With r²SCAN, we obtain for Ca2Au3Bi (Pmm2) a DOS at the Fermi level of 0.34 per eV per atom.
Calculations on Ba2MgAgAu (P4/nmm) with r²SCAN yield a R(450 nm) of 69 %, a R(550 nm) of 78 %, a R(633 nm) of 77 % and a R(650 nm) of 76 %.
With r2SCAN+rVV10, we obtain for Na3AgU2Se6 (C2/m) a 4d-projected local density of states at the Fermi level per eV per silver atom of 0.005, a 6d-projected local density of states at the Fermi level per eV per uranium atom of 0.061, a 5f-projected local density of states at the Fermi level per eV per uranium atom of 0.81 and a 4p-projected local density of states at the Fermi level per eV per selenium atom of 0.041.
Calculations on SnHPO3 (Cc) with HSE06 yield a calculated Eg of 4.41 eV.